We ran r²SCAN on the (001) surface of KSi2P3 [C2/c] (ending in P over K) and found that its direction-averaged surface stress (tensile positive) is 0.3 N/m. When F on O's site in MoO3 [Pna21] (site 4a at 0.25 0.27 0.04) is calculated with HSE06 (remark: further charges may be stable), the donor level (+/0) above E_v is 2.73 eV and the donor ionization energy (+/0) is 0.35 eV. We ran r2SCAN with HSE06 band edges on F incorporated on the O sublattice in B1 Ca3 O3 Sb1 [P6_3/mmc, #194] (remark: further charges may be stable) and found that its transition level (+/−) above E_v is 2.38 eV and its transition level (+/−) below E_c is 0.52 eV. When an O vacancy in B4 O7 Pb1 [Pmn2_1, #31] (2a (0, 0.76, 0.39), allowed μ_i giving the lowest defect ΔH_f) is calculated with r2SCAN with HSE06 band edges (remark: further charges may be stable), the defect formation energy with E_F halfway between the VBM and CBM is 1.74 eV. We ran r2SCAN+rVV10 on tantalum selenide (TaSe2) [Fmm2, #42] and found that its formation energy relative to the convex hull is 0.0 meV atom⁻¹, its ρ is 8.29 g/cc and its formation energy per atom including spin-orbit coupling is -0.935 eV per atom. When TaSe2 (2H, P63/mmc) is measured, the density is 8.66 g/cm³. We ran r²SCAN on a (110) slab of zinc tin oxide (ZnSn2O5) [Cmcm, #63] (terminated by 2 O, with O beneath) and found that its filled surface-state position with respect to the VB maximum is 0.12 eV and its direction-averaged surface stress (tensile positive) is 1.1 N/m. We ran r2SCAN with HSE06 band edges on Ag on the Sb site in α-AgSbS2 [C2/c, #15] (remark: further charges may be stable) and found that its transition level (0/2−) above E_v is 0.58 eV and its transition level (0/2−) below E_c is 1.54 eV. We ran DD-RSH-CAM on Sn incorporated on the As sublattice in As1 In1 Se3 [C2/m, #12] (remark: further charges may be stable) and found that its transition level (+/−) above E_v is 0.78 eV and its transition level (+/−) below E_c is 0.43 eV. We ran r²SCAN on F on O's site next to Si on Hf's site in HfO2 [Pca21] (remark: some electrons of F_O–Si_Hf(-3) may be the host's own) and found that its pairing energy (isolated defects minus complex) for (F(O)-Si(Hf))^3- formed from F(O)^- + Si(Hf)^2- is 0.96 eV. When the (102) surface of CdZnSe2 [I-42d] (ending in Se over Cd2Zn2Se2, from the bulk band edges) is calculated with r2SCAN+rVV10, the E_vac − E_CBM is 4.62 eV. When calcium copper oxide (CaCu2O4) [I4_1/a, #88] is calculated with r²SCAN, the Cu–O nearest-neighbor distance is 1.83 Å and the Ca–O nearest-neighbor distance is 2.42 Å. When Cr incorporated on the Sn sublattice in lithium zinc tin selenide (Li2ZnSnSe4) [Pc, #7] is calculated with r2SCAN with HSE06 band edges, the ZPL for capture of a valence-band hole (initial charge state -1) is 1.69 eV, the relaxation energy for hole capture in charge state -1 is 0.45 eV, the average phonon energy for hole capture in charge state -1 is 25 meV, the Huang–Rhys factor (lower bound) for hole capture in the -1 charge state is 18.1, the classical energy barrier for hole capture by multiphonon emission at charge -1 is 0.85 eV and the E_em (radiative h⁺ capture, initial charge -1) is 1.24 eV. When Cl7 O5 Os3 Rb2 [C2/c, #15] is calculated with r²SCAN, the absolute local spin moment on O including SOC is 0.12 μB. When a H interstitial defect in O6 Si2 Zr1 [C2/c, #15] is calculated with HSE06, the transition level (+/−) above E_v is 4.85 eV and the transition level (+/−) below E_c is 1.93 eV. We ran r2SCAN with HSE06 band edges on As incorporated on the S sublattice in B1 Rb1 S3 [P2_1/c, #14] (4e site (0.43, 0.68, 0.67)) and found that its donor level (+/0) above E_v is 0.82 eV, its donor ionization energy (+/0) is 2.65 eV, its acceptor ionization energy (0/−) is 1.38 eV and its acceptor level (0/−) below E_c is 2.09 eV. We ran r2SCAN+rVV10 with HSE06 band edges on a Se interstitial in ordered ZnTe0.25Se0.75 [R3m, #160] (optimal growth conditions for forming the defect) (remark: further charges may be stable) and found that its defect formation energy with E_F halfway between the VBM and CBM is 2.72 eV.